First-principles data

FeNi4Pd3 (space group I4/mmm) was studied in r2SCAN meta-GGA, where its density of states within about 0.2 eV of the Fermi level equals 0.732 states/eV per atom, its spin polarisation near the Fermi level equals -62.14 %, its shear modulus (Hill average) equals 84.43 GPa, its Young's modulus (Hill average) equals 221.5 GPa, its elastic constant C11 equals 273.8 GPa and its elastic constant C12 equals 155.5 GPa. WMo2Te6 (space group C2/m) (+2.4% biaxial strain in the (001) plane, other dimensions held) was studied in optB88-vdW (remark: doubtful: the average over energy may be far from the value at the Fermi level itself, and can even change the other way), where its density of states within about 0.2 eV of the Fermi level equals 0.601 states/eV per atom. Within PET-OMat-S (machine-learned potential), D019 Co3Mo ((0001) biaxial strain, ε = +1%) is found to have an energy relative to the unstrained cell of 3.249 meV/atom and a mean in-plane stress, positive in tension of 4.525 GPa. Nb7V3 (space group C2/m) was studied in r2SCAN meta-GGA, where its density of states within about 0.2 eV of the Fermi level equals 1.475 states/eV per atom. Within SOGGA, Ag2Ce2O2STe (space group Imma) is found to have an energy of formation of -1.80 eV/atom. Within HSE06 hybrid DFT, Au2Ga2Pt3 (space group R-3m) (remark: without LO-TO splitting) is found to have a top optical phonon of 214 cm-1. Within r2SCAN+rVV10, GeSb4Se7 (space group P-3m1) (+1% uniaxial strain parallel to [1-100]) is found to have a lattice constant a of 4.047 Å, a lattice constant c of 22.45 Å, a density of 5.839 g/cm³, a mean distance to the nearest neighbour of 2.812 Å, a shortest distance from Se to its first shell of neighbours of 2.787 Å and a longest distance from Se to its first shell of neighbours of 3.001 Å. Within r2SCAN+rVV10, NbNi4 (space group I4/m) is found to have an energy of formation of -0.17 eV/atom. gold(III) chloride (AuCl3) (space group P2_1/c) was studied in B1WC, where its calculated smallest direct gap equals 2.463 eV. Within SevenNet-0 (machine-learned potential), Sn2GePb (space group P-6m2) is found to have a volume of 35.3 Å³/atom. SrInB2O6 (space group R-3) was studied in MACE-MPA-0 (machine-learned potential) (remark: without LO-TO splitting), where its top optical phonon equals 1073 cm-1. MnNi5RhTa (space group Pmmm) (+1.6% uniaxial strain parallel to [010]) was studied in SCAN, where its reflectance at 589 nm equals 61.69 %, its refractive index at 589 nm equals 4.637, its extinction coefficient at 589 nm equals 4.079, its refractive index at 193 nm equals 1.186 and its extinction coefficient at 193 nm equals 2.208. C6H22Br4N2Sn (space group P-1) (at 1 GPa) was studied in HSE06+D3(BJ), where its calculated band gap equals 5.25 eV. Within r2SCAN+rVV10, Sn2Pb13Si (space group P3m1) (remark: doubtful: it includes the strain energy of another functional's geometry) is found to have an energy of formation of 0.29 eV/atom. In3AuAl2Sb6 (space group Pmm2) was studied in r2SCAN meta-GGA, where its calculated band gap equals 0.00 eV. MgLaLuO4 (space group Aem2) (at 6 GPa) was studied in SCAN (remark: doubtful), where its hole mass (harmonic mean over directions) equals 1.801 m_e.